ordered CdSe0.5S0.5 [P-4m2, no. 115] was studied in r2SCAN+rVV10, where its elongation of the equilibrium shape equals 1, its flatness of the equilibrium shape equals 1.01, its share of the equilibrium shape on its main form of face equals 64 %, its mean surface energy of the equilibrium shape equals 0.52 J/m², its formation energy of a 5 nm particle equals -0.635 eV per atom and its sphericity of the equilibrium shape equals 0.92.

Al2Fe2DyB [P4/mmm, no. 123] was studied in r2SCAN, where its formation energy equals -0.35 eV per atom.

SnGe4Te4S [R3m] was studied in vdW-DF-cx, where its formation energy equals -0.17 eV per atom.

Within r2SCAN+rVV10, AuCa [Cmcm, no. 63] is found to have a magnetic moment of 0.00 μB per atom.

the GaReGe(110) surface [I4mm, no. 107] was studied in r2SCAN, where its work function equals 4.38 eV.

Within G0W0 from r2SCAN (with r2SCAN's spin-orbit coupling added), 2H-tin disulfide [P-3m1, no. 164] is found to have a computed excess of the least direct gap over the band gap by G0W0 with spin-orbit coupling of 0.40 eV.

Cu3Au-type Mn3Sb was studied in r2SCAN, where its energy of the cheapest swap of two unlike atoms equals 1.68 eV.

Ca8Ge7SbO24 [P-1, no. 2] was studied in r2SCANh, where its magnetic moment equals 0.00 μB per atom.

Within r2SCAN, ordered AgIn0.5Al0.5Se2 [I-4, no. 82] is found to have a bulk modulus of 54 GPa.

In2CdSiAs4 [I-42m, no. 121] was studied in r2SCAN+rVV10, where its density equals 5.38 g/cm³, its energy above competing phases equals 4 meV/atom and its cohesive energy equals 3.23 eV/atom.

The (10-10) surface of TiMoGaC [P-3m1] was studied in the study of adsorption in BEEF-vdW (on RPBE's structures), where its spread of the adsorption energy of H over BEEF-vdW's ensemble equals 0.07 eV, its spread of the adsorption energy of OH over BEEF-vdW's ensemble equals 0.30 eV and its spread of the adsorption energy of H less that of OH over BEEF-vdW's ensemble equals 0.26 eV.

ordered Hf1.875Zr0.125CN [P1, no. 1] was studied in r2SCAN, where its bulk modulus equals 263 GPa.